Calculated properties

Compound; Symmetry; Theory; Specific surface energy [J m⁻²]
Mn6TeO12(01-12) surface; R-3; DFT (r2SCAN); 0.90